DFT results

Within DFT-r2SCAN, ScAlB₂O₆ [C2/c, monoclinic] is found to have a net moment of 0.00 μB per atom.
Within r²SCAN+rVV10, Li₂₄Zr₆O₁₉(O₂)₅ [Cm, monoclinic] is found to have a density of 3.54 g/cm³, an energy above competing phases of 36 meV/atom and a cohesive energy of 5.09 eV/atom.